Calculated properties

## Cu(100)/single-layer MoSSe (S side down)
r²SCAN+rVV10 results
unrelaxed work of separation W_sep: 1.127 J/m^2
interface distance d: 2.232 Å
WF of the contact: 4.677 eV
vacuum level change (sheet-covered minus bare surface): -0.519 eV

## MoSi2(110)/single-layer SnSe2
r²SCAN+rVV10 results
remark: the sheet didn't stay whole
unrelaxed work of separation W_sep: 3.971 J/m^2
interface distance d: 2.116 Å
WF of the contact: 4.201 eV
vacuum level change (sheet-covered minus bare surface): 1.470 eV